trigonal Co3PdMn2 in P3m1 (+2.25% shear, axes [0001] and [11-20]) was studied in PET-OMat-S (machine-learned potential), where its ΔE vs. the undeformed cell equals 1.398 meV atom⁻¹ and its stress in shear equals 1.652 GPa.